DFT results

We ran hybrid DFT (HSE06) on N4 Th3 (space group R-3m) and found that its net magnetic moment μ is 0.00 Bohr magnetons per atom.

We ran DFT (r2SCAN) on Co1 Mn3 Nb2 (space group P63/mmc) and found that its ΔH_f is -0.08 eV atom⁻¹.

When Be1 Hg1 Se2 (space group I-42d) is calculated with strained cells' levels (r2SCAN, without spin-orbit coupling), the electron deformation potential is 4.9 eV.

We ran DFT (r2SCAN) on Al2 C1 S1 (space group I-42d) and found that its a-axis lattice thermal conductivity at 300 K (r2SCAN, phonon BTE) is 62.12 W/mK, its b-axis κ_l at T = 300 K obtained by solving the BTE with the r²SCAN functional is 62.12 W/mK, its lattice contribution to the c-axis thermal conductivity at 300 K from Boltzmann transport theory at the r2SCAN level is 69.40 W/mK, its phonon mean free path at which the normalized cumulative κ_L reaches 0.5 (BTE with r2SCAN, T = 300 K) is 130.1 nm, its direction-averaged phonon thermal conductivity of the isotopically pure crystal at 300 K from the Boltzmann transport equation with r2SCAN is 65.73 W/mK and its fractional four-phonon contribution to the inverse lifetime of heat-carrying phonons at 300 K from Boltzmann transport theory at the r2SCAN level is 5.4 %.